Simulation summary

hexagonal Hf2CuO5 (P-6m2) by r2SCAN meta-GGA → volumetric mass density 7.27 g cm⁻³, energy relative to competing phases 313 meV/atom, cohesion energy 6.58 eV atom⁻¹, total density of states (TDOS) at EF 0.20 per eV per atom
monoclinic BP3O6N2 (C2) by r2SCAN+rVV10 → volume 10.9 Å³/atom
KNbMoO6 (P41), (210) surface by r2SCAN+rVV10 (remark: perhaps lowered by a distortion) → surface energy γ 0.66 J/m2
tetragonal lithium scandate (I41/amd) by the RPA on formation and cohesion (on r2SCAN's orbitals) → random-phase-approximation (RPA) formation energy -3.28 eV atom⁻¹, RPA atomization energy per atom 5.85 eV atom⁻¹
cubic V2SiO4 (Fd-3m) by HSE06 hybrid DFT → calculated Eg (direct) 3.08 eV
orthorhombic HfZn3S5 (Pmma) by r2SCAN+rVV10 → formation enthalpy -1.19 eV atom⁻¹
tetragonal Hf2GeN4 (P4122) by r2SCAN meta-GGA → volume 12.2 Å³/atom
orthorhombic WRu2O6 (Pbcn) by r2SCAN meta-GGA → volume 10.5 Å³/atom
Ti5Co2Pd13 (C2/m), (001) surface by r2SCAN meta-GGA → surface energy γ 1.65 J/m2
triclinic HfLaCaB3N6 (P-1) by r2SCAN+rVV10 → volume 11.0 Å³/atom
monoclinic AlScCaSiO6 (P21/c) by r2SCAN meta-GGA → formation enthalpy -3.45 eV atom⁻¹
tetragonal Th4NiN4 (I4/mmm) by r2SCAN meta-GGA → K0 172 GPa
AlP (Pbam) by LAK → formation enthalpy -0.73 eV atom⁻¹; vs experiment: AlP (F-43m): formation enthalpy = -166.5 kJ/mol (single crystal, 298 K)
tetragonal Ag2PdMo (P4/nmm) by r2SCAN meta-GGA → volumetric mass density 10.63 g cm⁻³, energy relative to competing phases 39 meV/atom, cohesion energy 3.89 eV atom⁻¹, total density of states (TDOS) at EF 0.37 per eV per atom
tetragonal IrCa3O5 (P4/mmm) by r2SCAN meta-GGA → volume 13.7 Å³/atom
cubic BiGa4As3 (P-43m) by r2SCAN+rVV10 → volume 24.6 Å³/atom
orthorhombic TiCrZnSe3S (Imm2) by r2SCAN+rVV10 → calculated Eg (direct) 0.37 eV
FeNiSbAs (Pmn21) by r2SCAN meta-GGA → volume 15.9 Å³/atom
tetragonal Sc7Si3 (I4/mcm) by r2SCAN meta-GGA → volume 21.1 Å³/atom
rhombohedral TiSc2SrS6 (R-3) by r2SCAN meta-GGA → volumetric mass density 2.84 g cm⁻³, energy relative to competing phases 30 meV/atom, cohesion energy 5.26 eV atom⁻¹
monoclinic AuPtAgO2 (P2/m) by r2SCAN meta-GGA → formation enthalpy -0.37 eV atom⁻¹
orthorhombic PdYGe (Imm2) by the RPA on formation and cohesion (on r2SCAN's orbitals) → random-phase-approximation (RPA) formation energy -1.04 eV atom⁻¹, RPA atomization energy per atom 4.95 eV atom⁻¹
GaMn2C MAX phase, j: 0.55, double counting: fixed, bands: r2scan, kelvin: 600 by r2SCAN+DMFT at 600 K with J = 0.55 eV and a fixed double counting → magnetic-ion share of the DMFT DOS at the gap edge where that share is smaller (0 if gapless or if a wide band sets the gap) 0.00 %
Ti2NiB3 (R-3m) by r2SCAN meta-GGA → volumetric mass density 5.31 g cm⁻³, energy relative to competing phases 157 meV/atom, cohesion energy 6.22 eV atom⁻¹, total density of states (TDOS) at EF 0.49 per eV per atom
orthorhombic In4Mn3Zn2Bi2Te8 (Pmm2) by GLLB-SC → calculated minimum direct gap minus fundamental gap from GLLB-SC 0.00 eV
monoclinic Al2GaCuO5 (P21/m) by r2SCAN meta-GGA → volumetric mass density 4.94 g cm⁻³, energy relative to competing phases 28 meV/atom, cohesion energy 5.61 eV atom⁻¹
cubic UZnBa2O6 (Fm-3m), (111)-oriented surface by r2SCAN meta-GGA → surface energy γ 0.83 J/m2
orthorhombic AlReTi2 (Cmcm) by r2SCAN meta-GGA → K0 180 GPa
cubic AlVTi2 (Fm-3m) by r2SCAN meta-GGA → shear modulus 62.2 GPa, Young's modulus 159 GPa
orthorhombic GaCu3 (Pmmn), spin polarisation off by r2SCAN meta-GGA → volumetric mass density 8.91 g cm⁻³, cohesion energy 3.73 eV atom⁻¹, total density of states (TDOS) at EF 0.304 per eV per atom
rhombohedral CdTh5As4 (R3m) by HSE06 hybrid DFT → calculated electronic band gap 0.00 eV
cubic Ra4NaB3N6 (Im-3m) by r2SCAN meta-GGA → volumetric mass density 6.49 g cm⁻³, energy relative to competing phases -27 meV/atom, cohesion energy 4.93 eV atom⁻¹